Calculated properties

r2SCAN+D3(BJ) run on TaMoS3Te (P3m1), +2% biaxial strain in the (0001) plane finished: εzz (z normal to the (0001) plane) = -0.728 %
r2SCAN meta-GGA run on MgSnBr6 (R-3), -1.5% biaxial strain in the (0001) plane finished: εzz (z normal to the (0001) plane) = 0.967 %
r2SCAN meta-GGA run on rhombohedral Ga1 In1 O3 (R3c), +0.75% isotropic strain within the (0001) plane finished: εzz (z normal to the (0001) plane) = -0.624 %
r2SCAN+D3(BJ) run on WSSe (P-3m1), -2.4% biaxial strain in the (0001) plane finished: εzz (z normal to the (0001) plane) = 0.977 %
DFT (PBEsol) run on MgPb2Se3 (P-3m1), -1.2% biaxial strain in the (0001) plane finished: εzz (z normal to the (0001) plane) = 1.187 %
r2SCAN meta-GGA run on Ga2PSb (R3m), +1.2% biaxial strain in the (0001) plane finished: εzz (z normal to the (0001) plane) = -0.518 %
r2SCAN+D3(BJ) run on Hf2Zr2S3Se5 (P3m1), +1.5% biaxial strain in the (0001) plane finished: εzz (z normal to the (0001) plane) = -0.701 %
r2SCAN meta-GGA run on trigonal Al5 As5 Ga1 P1 (P3m1), +1.2% isotropic strain within the (0001) plane finished: εzz (z normal to the (0001) plane) = -0.487 %
r2SCAN meta-GGA run on rhombohedral C1 Si7 Sn2 (R3m), +1.5% isotropic strain within the (0001) plane finished: εzz (z normal to the (0001) plane) = -0.586 %
r2SCAN+D3(BJ) run on rhombohedral In4 S1 Se3 (R3m), +2% isotropic strain within the (0001) plane finished: εzz (z normal to the (0001) plane) = -1.569 %
HSE06 hybrid DFT run on CaBi2HfO6 (R3), -3.6% biaxial strain in the (0001) plane finished: εzz (z normal to the (0001) plane) = 2.129 %
HSE06 hybrid DFT run on trigonal Mg3 Mn3 Se4 Te2 (P3m1), +2% isotropic strain within the (0001) plane (remark: not the ground state) finished: εzz (z normal to the (0001) plane) = -1.656 %
r2SCAN meta-GGA run on trigonal Mg2 O4 Si1 (P-3m1), +2% isotropic strain within the (0001) plane finished: εzz (z normal to the (0001) plane) = -0.709 %
r2SCAN meta-GGA run on trigonal As2 S1 Sc3 (P-3m1), +2.4% isotropic strain within the (0001) plane finished: εzz (z normal to the (0001) plane) = -1.701 %
r2SCAN meta-GGA run on rhombohedral Cd1 Mg1 O2 (R-3m), +2.4% isotropic strain within the (0001) plane finished: εzz (z normal to the (0001) plane) = -1.613 %
HSE06 hybrid DFT run on Mg5ZnS2Te4 (P3m1), +2.4% biaxial strain in the (0001) plane finished: εzz (z normal to the (0001) plane) = -1.651 %
r2SCAN meta-GGA run on rhombohedral C1 Ge2 Sn1 (R3m), +1% isotropic strain within the (0001) plane finished: εzz (z normal to the (0001) plane) = -0.306 %
r2SCAN+rVV10 run on trigonal Se3 Ta1 Te1 W1 (P3m1), +3% isotropic strain within the (0001) plane finished: εzz (z normal to the (0001) plane) = -1.045 %
r2SCAN meta-GGA run on AlBNP (P3m1), -1.5% biaxial strain in the (0001) plane finished: εzz (z normal to the (0001) plane) = 0.423 %
HSE06 hybrid DFT run on trigonal C3 Hf1 Zr2 (P3m1), +0.8% isotropic strain within the (0001) plane finished: εzz (z normal to the (0001) plane) = -0.765 %
r2SCAN meta-GGA run on rhombohedral C1 Mg1 N2 (R-3m), -1% isotropic strain within the (0001) plane finished: εzz (z normal to the (0001) plane) = 0.294 %
r2SCAN meta-GGA run on hexagonal Mn2 N1 (P63/mmc), +3.6% isotropic strain within the (0001) plane finished: εzz (z normal to the (0001) plane) = -1.854 %
r2SCAN meta-GGA run on InAl2NAs2 (P3m1), -1.5% biaxial strain in the (0001) plane finished: εzz (z normal to the (0001) plane) = 0.761 %
r2SCAN meta-GGA run on rhombohedral Ba2 F1 N1 (R-3m), +1.6% isotropic strain within the (0001) plane finished: εzz (z normal to the (0001) plane) = -1.571 %